* Ba4CuPt7 (P2/m), far pair: HSE06 (remark: doubtful: it includes the strain energy of another functional's geometry) E<sub>int</sub> of the pair (< 0 for attraction) 0.004 eV
* orthorhombic Ni<sub>7</sub>AgB<sub>4</sub> (Amm2, orthorhombic), well-separated dopants: r2SCAN+SOC (remark: doubtful: it includes the strain energy of another functional's geometry) E<sub>int</sub> of the pair (< 0 for attraction) -0.266 eV
* triclinic Ta<sub>12</sub>MoW<sub>5</sub> (P-1, triclinic), well-separated dopants: HSE06 (remark: doubtful: it includes the strain energy of another functional's geometry) E<sub>int</sub> of the pair (< 0 for attraction) -0.009 eV
* triclinic Mg<sub>3</sub>Cd<sub>3</sub>Hg<sub>9</sub>P<sub>2</sub>Te<sub>13</sub> (P1, triclinic), well-separated dopants: PBEsol (remark: doubtful) E<sub>int</sub> of the pair (< 0 for attraction) -0.315 eV
* trigonal Cd<sub>5</sub>InHg<sub>2</sub>Zn<sub>4</sub>S<sub>12</sub> (P3m1, trigonal), mid pair: PBEsol (remark: doubtful: the reference from which the result counts may be unsound) E<sub>int</sub> of the pair (< 0 for attraction) 0.084 eV
* Ta6S11Br (P3), far pair: HSE06+D3(BJ) (remark: doubtful: it includes the strain energy of another functional's geometry) E<sub>int</sub> of the pair (< 0 for attraction) -0.373 eV
* monoclinic Mg<sub>11</sub>ScB<sub>4</sub>N<sub>12</sub> (Cm, monoclinic), close dopant pair: LDA (remark: doubtful: it includes the strain energy of another functional's geometry) E<sub>int</sub> of the pair (< 0 for attraction) -0.052 eV
* triclinic Hf<sub>3</sub>Zr<sub>9</sub>Mo<sub>3</sub>C<sub>13</sub>F<sub>2</sub> (P1, triclinic), well-separated dopants: r2SCAN+SOC (remark: doubtful: it includes the strain energy of another functional's geometry) E<sub>int</sub> of the pair (< 0 for attraction) -0.734 eV
* Hg13Bi2Se9Te6 (P1), far pair: rMS-RPBEl (remark: doubtful: it includes the strain energy of another functional's geometry) E<sub>int</sub> of the pair (< 0 for attraction) 0.135 eV
* triclinic W<sub>4</sub>Sn<sub>2</sub>TeS<sub>7</sub>Se<sub>4</sub> (P1, triclinic), close dopant pair: SOGGA11 (remark: doubtful: it includes the strain energy of another functional's geometry) E<sub>int</sub> of the pair (< 0 for attraction) -0.141 eV
* cubic CoRh<sub>7</sub>Al<sub>8</sub> (Fd-3m, cubic), well-separated dopants: optB88-vdW (remark: doubtful: it includes the strain energy of another functional's geometry) E<sub>int</sub> of the pair (< 0 for attraction) 0.037 eV
* monoclinic Ru<sub>4</sub>BeSn<sub>7</sub> (Cm, monoclinic), close dopant pair: SevenNet-l3i5 (machine-learned potential) E<sub>int</sub> of the pair (< 0 for attraction) 0.011 eV